Computed values

Crystal  Symmetry  Functional  Remark  Result
NaHgFeF6  P321  PBE+U  -  lattice constant a 9.399 Å; lattice constant c 5.204 Å
SnPb<sub>3</sub>Se<sub>2</sub>Te<sub>2</sub>  Pm  r²SCAN  -  formation energy -0.51 eV per atom
TiAlO3  P63/mmc  SevenNet-0 (machine-learned potential)  -  formation energy -2.74 eV per atom
Cs4Fe2S5  Cm  GGA-PBEsol  not the ground state  volume 37.3 Å³ per atom